Formula  Space group  Method  E_f [eV/atom]
WTa2N3  P-6, #174  r2SCAN  -0.9